DFT results

With optB88-vdW, we obtain for HfTiSn4 (space group I422) a density of states within about 0.4 eV of the Fermi energy of 0.598 states/eV per atom.

Calculations on monoclinic CoFe₂ (space group C2/m, No. 12) with LDA yield a density of states within about 0.4 eV of the Fermi energy of 0.918 states/eV per atom, a spin polarization near the Fermi level of -25.73 % and a maximum spin magnetic moment on a single atom of 2.477 μB.

Calculations on cubic NdCd₂Mg (space group Fm3̄m, No. 225) with r2SCAN-L yield a density of states within about 0.4 eV of the Fermi energy of 1.422 states/eV per atom, a spin polarization near the Fermi level of 65.82 % and a maximum spin magnetic moment on a single atom of 3.206 μB.

With LDA, we obtain for Co2HfSi2 (space group Fmmm) a density of states within about 0.4 eV of the Fermi energy of 0.571 states/eV per atom.

Calculations on Nb2Te (space group P4/nmm) with r2SCAN+rVV10+SOC yield a density of states within about 0.4 eV of the Fermi energy of 0.630 states/eV per atom.

Calculations on monoclinic MoW (space group P2₁/m, No. 11) with OFR2 yield a density of states within about 0.4 eV of the Fermi energy of 0.557 states/eV per atom.

Calculations on SnW4S3Se7 (space group P3m1) (on the lattice of SnPt4S3Se7) with r2SCAN+rVV10 yield a density of states within about 0.4 eV of the Fermi energy of 0.539 states/eV per atom.

With rMS-RPBEl, we obtain for hexagonal ZrTaN₂ (space group P6̄2m, No. 189) (cell parameters taken from TaNbN₂) a density of states within about 0.4 eV of the Fermi energy of 0.453 states/eV per atom.

Calculations on monoclinic NbSe₂ (space group C2/m, No. 12) with r2SCAN+rVV10 yield a density of states within about 0.4 eV of the Fermi energy of 0.532 states/eV per atom.

With HSE06, we obtain for orthorhombic Ba₈SbP₃ (space group Amm2, No. 38) (remark: doubtful) a density of states within about 0.4 eV of the Fermi energy of 0.388 states/eV per atom.

Calculations on orthorhombic MoNb₂Ta₃ (space group Cmmm, No. 65) with r2SCAN+SOC yield a density of states within about 0.4 eV of the Fermi energy of 1.124 states/eV per atom and a mixing energy relative to Nb₅Mo and Ta₅Mo in the Cmmm structure of -18.61 meV/atom.

Calculations on orthorhombic Co₂Fe₃Zr (space group Imm2, No. 44) with HSE06 yield a density of states within about 0.4 eV of the Fermi energy of 0.339 states/eV per atom, a spin polarization near the Fermi level of 5.07 %, a highest zone-center phonon frequency of the computed cell of 358.9 cm-1 and a maximum spin magnetic moment on a single atom of 3.400 μB.

With PBEsol, we obtain for La6N4SeS (space group C2/m) a density of states within about 0.4 eV of the Fermi energy of 0.248 states/eV per atom, a VRH shear modulus G of 56.50 GPa, an isotropic Young's modulus in the Voigt–Reuss–Hill (VRH) scheme of 145.0 GPa, a highest zone-center phonon frequency of the computed cell of 369.9 cm-1, a mixing energy relative to La₃N₂S and La₃N₂Se in the P3̄m1 structure of 3.704 meV/atom and a ν (Hill average) of 0.283.

With PBEsol, we obtain for tetragonal TaNbC₂ (space group P4mm, No. 99) a density of states within about 0.4 eV of the Fermi energy of 0.320 states/eV per atom, a VRH shear modulus G of 223.2 GPa, an isotropic Young's modulus in the Voigt–Reuss–Hill (VRH) scheme of 546.9 GPa, an elastic constant C11 of 613.2 GPa, an elastic constant C12 of 266.3 GPa and an elastic constant C13 of 118.6 GPa.

With LDA, we obtain for cubic IrNb₃ (space group Pm3̄n, No. 223) a density of states within about 0.4 eV of the Fermi energy of 0.763 states/eV per atom.

With PBEsol, we obtain for monoclinic AlTaZrC (space group Cm, No. 8) a density of states within about 0.4 eV of the Fermi energy of 0.350 states/eV per atom, a VRH shear modulus G of 113.5 GPa, an isotropic Young's modulus in the Voigt–Reuss–Hill (VRH) scheme of 277.0 GPa, a highest zone-center phonon frequency of the computed cell of 663.4 cm-1, a mixing energy relative to Zr₂AlC and Ta₂AlC in the R3m structure of -2.871 meV/atom and a ν (Hill average) of 0.220.